PET-OMat-S (machine-learned potential) predicts that Hf4InPtN2 (space group P-6m2) has a softest optical mode frequency at q = 0 (negative if unstable) of 46.87 1/cm. PBEsol predicts that Ga$_4$AlP$_2$As$_3$ (space group R3m) has a softest optical mode frequency at q = 0 (negative if unstable) of 45.10 1/cm, a directionally averaged lattice thermal conductivity κ$_L$ at 300 K of 27.51 W/mK, a κ$_L$ perpendicular to c at 300 K of 31.74 W/mK and an average κ$_L$ at 300 K (isotopically pure) of 27.99 W/mK. MACE-MPA-0 (machine-learned potential) gives NiAs-type AlP (space group P63/mmc) (at 4 GPa) a softest optical mode frequency at q = 0 (negative if unstable) of 172.1 1/cm. HSE06+D3(BJ) predicts that InAlTe$_3$ (space group Cmc2$_1$) has a softest optical mode frequency at q = 0 (negative if unstable) of 29.31 1/cm. r2SCAN predicts that FeTaF6 (space group Fm-3m) (+1% uniaxial strain along [001]) (remark: doubtful: the run may have ended in a false, metastable or unconverged electronic or spin state) has a softest optical mode frequency at q = 0 (negative if unstable) of -533.2 1/cm. HSE06+D3(BJ) gives 2H-VSe$_2$ a softest optical mode frequency at q = 0 (negative if unstable) of 33.08 1/cm. HSE06+D3 predicts that HfSe$_2$Br$_2$ (space group C2/m) has a softest optical mode frequency at q = 0 (negative if unstable) of 51.77 1/cm. HISS gives Rh$_2$ZnAl (space group Fm$\bar{3}$m) (-1% uniaxial deformation along [001]) a softest optical mode frequency at q = 0 (negative if unstable) of 218.8 1/cm. PET-OMAD-S (machine-learned potential) predicts that Rb$_2$NaCaF$_6$ (space group Fm$\bar{3}$m) (pressure: 6 GPa) has a softest optical mode frequency at q = 0 (negative if unstable) of -82.57 1/cm. r2SCAN predicts that Ga$_5$AsSb$_4$ (space group Cm) has a softest optical mode frequency at q = 0 (negative if unstable) of 54.63 1/cm. HISS gives Zr2Se (space group P63/mmc) a softest optical mode frequency at q = 0 (negative if unstable) of 88.77 1/cm. PBEsol predicts that CdHgZn2Se4 (space group P-42m) (on the lattice of CdHgZn2S4) has a softest optical mode frequency at q = 0 (negative if unstable) of -29.19 1/cm.